{"compound": "trigonal Al2 Mg2 S3 Te2", "space_group": "P-3m1", "system": "3 GPa", "method": "rVV10", "remark": "without LO-TO splitting", "ω_max(Γ) [cm-1]": 561}
{"compound": "tetragonal In2 Ta1 Ti3", "space_group": "P4/mmm", "system": "10 GPa", "method": "SOGGA11", "min. optical phonon freq. at Γ (imag. as negative) [cm-1]": 99.34}
{"compound": "tetragonal B1 Li2 O4 Sc1", "space_group": "I-4", "method": "PBEsol", "elastic stiffness constant C33 [GPa]": 130.4, "elastic stiffness constant C44 [GPa]": 61.77, "ν_VRH": 0.318, "longitudinal wave velocity of the polycrystalline aggregate [km/s]": 7.373, "speed of sound (shear waves, polycrystal) [km/s]": 3.812, "Θ_D (elastic) [K]": 597.0}
{"compound": "dhcp palladium", "system": "-1.6% uniaxial deformation along [11-20]", "method": "GFN1-xTB (tight binding)", "remark": "without LO-TO splitting", "ω_max(Γ) [cm-1]": 189}
{"compound": "Ga2SbAs", "space_group": "Cm", "method": "optPBE-vdW", "volume per atom [A^3/atom]": 27.2}
{"compound": "hexagonal Au3 Ni2 Ti3", "space_group": "P-62m", "method": "r2SCAN", "volume per atom [A^3/atom]": 15.2}
{"compound": "tetragonal Bi2 Br1 La1 O4", "space_group": "P4/mmm", "system": "+0.8% uniaxial deformation along [100]", "method": "r2SCAN", "static dielectric constant ε_0": 34.4}
{"compound": "PtIrNi2Al4", "space_group": "Pmm2", "method": "MS2", "formation energy from the elements [eV/atom]": -0.79}
{"compound": "tetragonal ordered Ta0.5Nb0.5Mo", "space_group": "P4/mmm", "method": "LDA", "density of states within about 0.2 eV of the Fermi energy [states/eV per atom]": 0.602, "mean carrier speed at the Fermi energy [10⁵ m/s]": 7.062}
{"compound": "Ca2Co3Au", "space_group": "R-3m", "method": "HISS", "remark": "doubtful", "volume per atom [A^3/atom]": 19.6}
{"compound": "LaBiAl2O6", "space_group": "Imm2", "method": "TASK", "remark": "doubtful", "hole conductivity effective mass (directional harmonic mean) [m₀]": 1.402}
{"compound": "rhombohedral Al5 As4 In2 P3", "space_group": "R3m", "system": "(0001) biaxial strain, ε = +0.5%", "method": "HSE06", "theoretical minimum direct band gap [eV]": 1.936}